{"compound": "Rb2Te", "space_group": "P63/mmc", "system": "(11-24) surface", "method": "r²SCAN", "specific surface energy [J/m²]": 0.22}
{"compound": "Li2Ta4O11(01-12) surface", "space_group": "No. 167", "method": "r²SCAN", "specific surface energy [J/m²]": 1.08}
{"compound": "CaBe2Ge2-type SrPd2Sb2(1 0 1) surface", "method": "r²SCAN", "specific surface energy [J/m²]": 0.74}
{"compound": "Zn2Si2AsP3", "space_group": "C2", "system": "(210) surface", "method": "r²SCAN+rVV10", "specific surface energy [J/m²]": 1.11}